DFT results

Task: estimate the r2SCAN meta-GGA result for an In atom (bonded to 6 O; 3.23 Å from the defect) at an O vacancy holding two H (charge 0; as two H on metals; the missing O was bonded to 4 In; nearest metals In at 2.2 Å, In at 2.2 Å, In at 2.2 Å, In at 2.4 Å and In at 3.7 Å) in amorphous ternary oxide containing indium and gallium in a mole ratio of 3 to 1 (remark: not checked against measurements; a learned potential made the glass; with the core hole its sign may differ).
Answer: initial-state In 1s binding-energy shift (relative to its element's mean in the defect-free film) 0.28 eV and initial-state In 1s binding-energy shift (relative to the same atom without the defect) 0.06 eV

Task: estimate the r2SCAN ΔSCF on r2SCAN+rVV10 geometries result for a C atom (in a molecule with no bond to the surface; bonded to H and 2 C; one of 4 alike) of intact adsorbed benzotriazole on Ru(0001) with one fcc-bound H atom per top-layer Ru atom (surface concentration Γ = 0.99 nm⁻²) (remark: its lab check passed, but had no case like this; a charge-transfer final state, so the main line may lie higher).
Answer: core-level C 1s binding energy (from the Fermi level, calibrated to one measured line) 284.21 eV

Q: What does HSE06 hybrid DFT give for the Sc–Ti complex (ScAl–TiAl) in aluminium nitride (AlN) (charge 0, spin 1/2, about Cs symmetry, nucleus: Al with 4 N at 1.88 to 1.91 Å, 3.02 Å from the atom with the most spin)?
A: The net spin on the atom (in its Voronoi cell) is 0.007 electrons, the net s spin on the atom (in its PAW sphere) is 0.003 electrons, the net p spin on the atom (in its PAW sphere) is 0.002 electrons and the net d spin on the atom (in its PAW sphere) is 0.002 electrons.

Task: estimate the HSE06-D3(BJ)//r2SCAN+rVV10 result for the etch step *AsH2 + *AsH → *As + AsH3(g) (AsH3 forming from AsH2 and a neighbouring AsH; once the site has reacted with 3 HBr) on adsorbate-free GaAs(110) (1.35 nm² slab model) (remark: not checked against measurements; the initial surface may have a lower form; the product's form varies between like surfaces).
Answer: reaction energy (to the separated products) 1.59 eV and reaction energy (to the adsorbed products, before desorption) 0.37 eV

Task: estimate the HSE06 hybrid DFT result for La on Zr's site in ZrSiO4 [I41/amd] (charge 0, spin 1/2, about C1 symmetry, nucleus: La with 8 O at 2.32 to 2.48 Å, part of the defect, 4.87 Å from the atom with the most spin) (remark: the defect's images may have set the spin's place).
Answer: net spin on the atom (in its Voronoi cell) 0.004 electrons and net p spin on the atom (in its PAW sphere) 0.003 electrons

Q: What does DD-r2SCAN give for B on Si's site next to C on Si's site in 3C-SiC [F-43m] (in its lowest form at each charge) (remark: not checked against measurements)?
A: The transition level above valence band (+1/0) is 0.44 eV, the pressure coefficient of the transition level's height above the valence band (+1/0) is -5 meV/GPa and the pressure coefficient of the transition level's depth below the conduction band (+1/0) is 3 meV/GPa.

Task: estimate the harmonic transition-state theory on rev-vdW-DF2 result for HCl* dissociation to Cl* + H* on Si-terminated tetragonal WSi₂(112) at a preadsorbed Cl density of 8.0 nm⁻² (lateral cell area: 1.24 nm²) (remark: this method missed its lab check on clean surfaces' barriers; the layer has a lower arrangement that the search missed; the surface itself rearranges; counts from the reactant's rearranged layer; may include a further rebuilding of the surface).
Answer: log10 of the reaction probability per collision from the gas (300 °C, if the layer doesn't block it) -5.4

Task: estimate the r2SCAN on r2SCAN+rVV10 geometries result for a C atom (in C2H6Al; bonded to 3 H and Al; one of 2 alike) of the adsorbed product of the step S-H* + AlMe3 → S-AlMe2* + CH4 on SH/H-terminated Ge(100)-(2×1) (one of each per dimer, all SH on the same side of the dimer row) (surface concentration Γ = 0.78 nm⁻²) (remark: the product may have lower forms).
Answer: Bader charge of C (ground state) -0.62 e, Bader charge of C (with the core hole, counting its charge) -1.36 e, adsorbate's gain of Bader electrons with the core hole (which overstates the charge transfer) 0.14 and range of the initial-state C 1s shifts over the like atoms (highest less lowest) 0.14 eV